Calculated properties

ScAgCu4 in F-43m by DFT (PBEsol) => ν<sub>H</sub> 0.339, aggregate compressional wave velocity V<sub>P</sub> 4.954 km/s, transverse sound velocity v<sub>t</sub> of the polycrystalline aggregate 2.446 km/s, Θ<sub>D</sub> (elastic) 342.4 K
TiNb4Mo in F-43m by DFT (PBEsol) => ν<sub>H</sub> 0.372, aggregate compressional wave velocity V<sub>P</sub> 5.473 km/s, transverse sound velocity v<sub>t</sub> of the polycrystalline aggregate 2.469 km/s, Θ<sub>D</sub> (elastic) 317.9 K
W1 Zn7 in No. 225 by DFT (r2SCAN) => ν<sub>H</sub> 0.308, aggregate compressional wave velocity V<sub>P</sub> 4.599 km/s, transverse sound velocity v<sub>t</sub> of the polycrystalline aggregate 2.423 km/s, Θ<sub>D</sub> (elastic) 332.5 K
S3 Si1 Sr1 in No. 221 by DFT (PBEsol) => ν<sub>H</sub> 0.268, aggregate compressional wave velocity V<sub>P</sub> 6.117 km/s, transverse sound velocity v<sub>t</sub> of the polycrystalline aggregate 3.444 km/s, Θ<sub>D</sub> (elastic) 422.5 K
Co1 Pt1 W2 in No. 47, constrained to the W<sub>2</sub>IrPt lattice by DFT (r2SCAN) => ν<sub>H</sub> 0.314, aggregate compressional wave velocity V<sub>P</sub> 4.451 km/s, transverse sound velocity v<sub>t</sub> of the polycrystalline aggregate 2.318 km/s, Θ<sub>D</sub> (elastic) 312.1 K
NbRuFeIn in F-43m by DFT (r2SCAN) => ν<sub>H</sub> 0.287, aggregate compressional wave velocity V<sub>P</sub> 6.002 km/s, transverse sound velocity v<sub>t</sub> of the polycrystalline aggregate 3.283 km/s, Θ<sub>D</sub> (elastic) 440.7 K
Ge1 Mn1 Sc1 in No. 139 by DFT (PBEsol) => ν<sub>H</sub> 0.254, aggregate compressional wave velocity V<sub>P</sub> 5.850 km/s, transverse sound velocity v<sub>t</sub> of the polycrystalline aggregate 3.358 km/s, Θ<sub>D</sub> (elastic) 440.9 K
Co5 Zr1 in No. 191 by DFT (PBEsol) => ν<sub>H</sub> 0.327, aggregate compressional wave velocity V<sub>P</sub> 6.007 km/s, transverse sound velocity v<sub>t</sub> of the polycrystalline aggregate 3.045 km/s, Θ<sub>D</sub> (elastic) 438.9 K
Hf1 Pt3 in No. 221, constrained to the CrPt<sub>3</sub> lattice by hybrid DFT (HSE06) => ν<sub>H</sub> 0.301, aggregate compressional wave velocity V<sub>P</sub> 5.244 km/s, transverse sound velocity v<sub>t</sub> of the polycrystalline aggregate 2.800 km/s, Θ<sub>D</sub> (elastic) 379.4 K
H6 Rb2 Si1 in No. 225, constrained to the Cs<sub>2</sub>SiH<sub>6</sub> lattice by DFT (PBEsol) => ν<sub>H</sub> 0.175, aggregate compressional wave velocity V<sub>P</sub> 2.966 km/s, transverse sound velocity v<sub>t</sub> of the polycrystalline aggregate 1.861 km/s, Θ<sub>D</sub> (elastic) 241.6 K
Cr3 Fe1 in No. 223 by HSEsol (remark: doubtful) => ν<sub>H</sub> 0.319, aggregate compressional wave velocity V<sub>P</sub> 7.731 km/s, transverse sound velocity v<sub>t</sub> of the polycrystalline aggregate 3.986 km/s, Θ<sub>D</sub> (elastic) 606.5 K
Mn1 Nb6 Tl1 in No. 200 by DFT (PBEsol) => ν<sub>H</sub> 0.319, aggregate compressional wave velocity V<sub>P</sub> 5.454 km/s, transverse sound velocity v<sub>t</sub> of the polycrystalline aggregate 2.810 km/s, Θ<sub>D</sub> (elastic) 363.3 K
Cd1 O4 Sr3 in No. 221 by DFT (r2SCAN) => ν<sub>H</sub> 0.252, aggregate compressional wave velocity V<sub>P</sub> 5.692 km/s, transverse sound velocity v<sub>t</sub> of the polycrystalline aggregate 3.279 km/s, Θ<sub>D</sub> (elastic) 428.0 K
Ag1 Ba1 P1 Sr1 in No. 216 by DFT (PBEsol) => ν<sub>H</sub> 0.252, aggregate compressional wave velocity V<sub>P</sub> 3.701 km/s, transverse sound velocity v<sub>t</sub> of the polycrystalline aggregate 2.132 km/s, Θ<sub>D</sub> (elastic) 232.8 K
Li1 Ni1 Sc1 Si1 in No. 216 by hybrid DFT (HSE06) => ν<sub>H</sub> 0.214, aggregate compressional wave velocity V<sub>P</sub> 7.215 km/s, transverse sound velocity v<sub>t</sub> of the polycrystalline aggregate 4.350 km/s, Θ<sub>D</sub> (elastic) 607.8 K
Sc6Ga2N in Fm-3m by hybrid DFT (HSE06) => ν<sub>H</sub> 0.225, aggregate compressional wave velocity V<sub>P</sub> 6.262 km/s, transverse sound velocity v<sub>t</sub> of the polycrystalline aggregate 3.730 km/s, Θ<sub>D</sub> (elastic) 461.7 K